When ScRhB₄ [Cmmm] is calculated with r2SCAN, the mean Bader basin volume V_Bader of Sc is 9.5 Å³, the mean Bader basin volume V_Bader of Rh is 13.9 Å³ and the mean Bader basin volume V_Bader of B is 8.3 Å³.
We ran r2SCAN+rVV10 on BaPbI4 [C2/m] and found that its DOS-weighted average of E − E_VBM over occupied I 5p states is -1.17 eV.
When Ba₂Rh₃IrSn₄ [P4̄m2] is calculated with r2SCAN, the plasma energy is 3.37 eV, the rms band velocity at the Fermi level is 4.12 ×10⁵ m/s, the product of electrical resistivity ρ and carrier mean free path λ is 19.2 ×10⁻¹⁶ Ω m², the lowest Drude plasma frequency is 1.69 eV, the largest principal plasma frequency is 3.95 eV and the product of resistivity and electron mean free path along the most favourable axis is 13.9 ×10⁻¹⁶ Ω m².
We ran r2SCAN on Y₃CuGa₃Si₂ [P6̄2m] and found that its lightness in the CIE L*a*b* color space is 77, its CIELAB a* is 5, its b* is -4 and its colour coordinate C* (CIELAB) is 6.
We ran r2SCAN on Sr₂PdPt₄Ga₃ [P4̄m2] and found that its 400–700 nm absorption cross section per volume of a sphere in water in the small-particle limit is 21 μm²/μm³ and its 700–1350 nm absorption cross section per volume of a sphere in water in the small-particle limit is 5.4 μm²/μm³.
We ran r2SCAN on AuSn₄Sb [Cmcm] and found that its optical reflectivity R at 450 nm is 76 %, its optical reflectivity R at 550 nm is 80 %, its optical reflectivity R at 633 nm is 81 % and its optical reflectivity R at 650 nm is 81 %.
When FrScS₂ [R3̄m] is calculated with r2SCAN+rVV10, the distance between the nearest scandium and sulfur atoms is 2.63 angstrom and the distance between the nearest francium and sulfur atoms is 3.48 angstrom.
When Ba2In6Sn3 [P-62m] is calculated with r2SCAN, the total DOS at the Fermi energy calculated with SOC is 0.47 per eV per atom.